DFT results

r2SCAN gives the (101) surface of TbCu3Te3 (Pnnm) (remark: 4f levels left out) an ionisation energy of 4.75 eV. r2SCAN gives a (001)-oriented surface of CrGaSe$_3$ (Pnma, orthorhombic) an ionisation energy of 5.66 eV. r2SCAN predicts that the (100) surface of Sr3GeO5 (I4cm) has an ionisation energy of 2.34 eV. r2SCAN gives a (001)-oriented surface of LiLaC$_2$N$_4$ (P2$_1$/m, monoclinic) an ionisation energy of 6.38 eV. r2SCAN gives a (201)-oriented surface of Sc$_7$La$_8$SbO$_{24}$ (P$\bar{1}$, triclinic) an ionisation energy of 5.17 eV. r²SCAN+U gives a (100)-oriented surface of MnMgSiO$_4$ olivine an ionisation energy of 4.64 eV. r2SCAN predicts that a (100)-oriented surface of rock-salt MgSe (Fm$\bar{3}$m, cubic) has an ionisation energy of 5.52 eV. r2SCAN predicts that a (110)-oriented surface of chalcopyrite MgGeP$_2$ has an ionisation energy of 5.66 eV.